Computed values

Q: What does PBEsol ΔSCF on HSE06 geometries give for an In atom (bonded to 5 O at 2.07 to 2.25 Å; bonded to the added O; 0.6 Å into the amorphous InGaZn4O7 from the interface) at interstitial O (charge -2; 2.2 Å into the amorphous InGaZn4O7 from the interface) in a stack of amorphous Al₂O₃ on an amorphous InGaZn₄O₇ substrate (remark: atoms' shifts narrowly missed their lab check; one small model of the interface; includes a wider rearrangement of the stack)?
A: The core-level In 3d binding-energy shift (relative to the mean line inside the amorphous InGaZn4O7 without the defect) is -0.36 eV, the initial-state part of the In 3d shift (relative to the mean line inside the amorphous InGaZn4O7 without the defect) is -0.52 eV and the final-state (screening) part of the In 3d shift (relative to the mean line inside the amorphous InGaZn4O7 without the defect) is 0.16 eV.

Task: estimate the HSE06 on r2SCAN geometries result for vacancy-mediated migration of Si in NbC (No. 225) (occupying the Nb lattice site, associated with a missing Nb atom) (remark: not checked against measurements; a hybrid on so coarse a k-mesh is unreliable in a metal; activation energies built on it missed their lab check).
Answer: migration barrier (in all three dimensions) 3.70 eV